Computed values

compound & symmetry & system & method & remark & result \\
\hline
ZrTiCu$_{2}$Si$_{4}$ & P4mm & - & PET-OMAD-S (machine-learned potential) & - & volume 14.2 Å^3/atom \\
Pd$_{2}$InAl (110) & P4/mmm & 13.0 Å film & DFT (PBEsol) & - & surface energy σ 1.17 J/m^2 \\
Ta$_{2}$WMoN$_{4}$ & P3m1 & neutral W-on-Ta antisite defect (site 2 of 2), 32-atom cell, from the pure elements & optB86b-vdW & doubtful: it includes the strain energy of another functional's geometry & E$_{form}$ 1.43 eV \\
Mn$_{2}$Co$_{4}$Ga$_{2}$C & I4/mmm & - & DFT (r2SCAN) & doubtful: it relaxed to a cell whose proportions differ from the given one's by over 8% & ΔE$_{f}$ -0.20 eV per atom \\